r2SCAN run on B1 La1 Mn2 Si2 in No. 123 finished: site moments (Mn) = 2.70 μB, site moments (Si) = -0.11 μB, site moments (B) = -0.29 μB
r2SCAN+U run on Cr1 F6 Na1 Tl2 in No. 225 finished: site moments (Cr) = 2.41 μB
r2SCAN+rVV10 run on Ba2 S6 U1 in No. 137 finished: site moments (U) = 1.87 μB
r2SCAN run on Sb1 Si2 Y5 in No. 140 finished: site moments (Si) = -0.04 μB, site moments (Sb) = -0.05 μB
r2SCAN run on Li3CeBi2S6 in C2/m finished: site moments (Ce) = 1.00 μB
r2SCAN+rVV10 run on CuGaCr4Te8 in F-43m finished: site moments (Cu) = -0.10 μB, site moments (Cr) = 3.11 μB
r2SCAN+U run on AcUHfO6 in P-31c finished: site moments (U) = 0.90 μB
r2SCAN run on B1 Co14 Y2 in No. 136 finished: site moments (B) = -0.11 μB
r2SCAN+U run on Cl6 Co1 Na2 in No. 14 finished: site moments (Co) = 1.51 μB
r2SCAN run on Cs5PaF9 in Cmc21 finished: site moments (Pa) = 0.82 μB
r2SCAN run on Ba4Ag2Ga in R-3m finished: site moments (Ga) = 0.08 μB
r2SCAN run on MnCoAl2 in P4/mmm finished: site moments (Mn) = 2.90 μB, site moments (Co) = -0.93 μB, site moments (Al) = -0.03 μB
r2SCAN run on Al1 Fe1 Mn1 in No. 107 finished: site moments (Mn) = 3.39 μB, site moments (Fe) = 2.63 μB, site moments (Al) = -0.12 μB
r2SCAN run on Fe1 Si1 U1 in No. 62 finished: site moments (U) = 2.00 μB, site moments (Fe) = -2.05 μB
r2SCAN run on Rb2CuCr4O14·2H2O in No. 2 finished: site moments (Cu) = 0.71 μB
r2SCAN run on Cr5 Mo1 V6 in No. 65 finished: site moments (Mo) = 0.40 μB
r2SCAN run on Ag1 F10 Sr4 in No. 166 finished: site moments (Ag) = 0.61 μB
r2SCAN+rVV10 run on KAuUSe3 in Cmcm finished: site moments (Au) = -0.04 μB, site moments (U) = 2.04 μB
r2SCAN run on Sc3Pt in Cmcm finished: site moments (Pt) = 0.05 μB
r2SCAN+U run on F6 Fe1 Ni1 Tl2 in No. 139 finished: site moments (Ni) = -1.75 μB, site moments (Fe) = 3.45 μB
r2SCAN+rVV10 run on CsZnPuSe3 in Cmcm finished: site moments (Pu) = 4.83 μB
r2SCAN run on Co6 Mg1 Y12 in No. 204 finished: site moments (Y) = -0.14 μB, site moments (Mg) = -0.17 μB, site moments (Co) = 1.02 μB
r2SCAN run on Al1 Fe6 Ti1 in No. 123 finished: site moments (Ti) = -0.93 μB, site moments (Al) = -0.16 μB
r2SCAN+U run on Ag1 Cr2 O7 Sc1 in No. 5 finished: site moments (Ag) = -0.05 μB, site moments (Cr) = 0.84 μB
r2SCAN+U run on Bi1 Cu3 Fe1 O12 Sr3 Y2 in No. 38 finished: site moments (Fe) = 3.71 μB
r2SCAN run on Ni6 Pd1 Pt2 in No. 136 finished: site moments (Pd) = 0.25 μB, site moments (Pt) = 0.36 μB
r2SCAN+U run on Np1 O6 V2 in No. 12 finished: site moments (Np) = 2.62 μB, site moments (V) = 0.84 μB
r2SCAN run on Fe2 Ni5 Pt5 in No. 12 finished: site moments (Fe) = 3.32 μB
r2SCAN run on K2VS2F in P-3m1 finished: site moments (V) = 1.80 μB
r2SCAN+rVV10 run on Cl3 Eu1 Tl1 in No. 63 finished: site moments (Eu) = 6.84 μB
r2SCAN+rVV10 run on K4 Np3 S8 V1 in No. 166 finished: site moments (Np) = 3.45 μB, site moments (V) = 2.46 μB
r2SCAN run on O3 Os1 Sr1 in No. 62 finished: site moments (Os) = 0.99 μB